Calculated properties

Compound; Space group; Case; Theory; Remark; Result
ordered Sn0.25Ge0.25Si0.5O2; P3; +2.4% biaxial strain parallel to (0001), zero out-of-plane strain; MACE-MPA-0 (machine-learned potential); -; "strain energy 4.443 meV/atom; half-trace of the in-plane stress tensor (compression negative) 1.601 GPa"
W2MoSi6; C222; ε_biax = +2.4% in the (001) plane; DFT-PBE; -; "strain energy 18.07 meV/atom; half-trace of the in-plane stress tensor (compression negative) 8.536 GPa"
PdAuSn8; C222; +1% biaxial strain in the (001) plane; DFT-PBE; doubtful; strain energy 1.129 meV/atom
ordered HfSn0.5Ge0.5O4; Immm; +1% biaxial strain parallel to (100), zero out-of-plane strain; DFT-PBEsol; -; "strain energy 3.161 meV/atom; half-trace of the in-plane stress tensor (compression negative) 4.243 GPa"
Mg2Zn4SSe5; P3m1; ε_biax = -0.8% in the (0001) plane; DFT (LDA); -; "strain energy 1.050 meV/atom; half-trace of the in-plane stress tensor (compression negative) -0.930 GPa"
ScGa2AlO6; R3; ε_biax = -3% in the (0001) plane; DFT-PBEsol; -; "strain energy 27.14 meV/atom; half-trace of the in-plane stress tensor (compression negative) -14.84 GPa"
CrFeCo2N4; Cm; ε_biax = -1.5% in the (001) plane; MACE-MPA-0 (machine-learned potential); -; "strain energy 1.965 meV/atom; half-trace of the in-plane stress tensor (compression negative) -2.127 GPa"
LuGaO3; P3m1; ε_biax = -3.6% in the (0001) plane; DFT-PBEsol; -; "strain energy 31.20 meV/atom; half-trace of the in-plane stress tensor (compression negative) -11.88 GPa"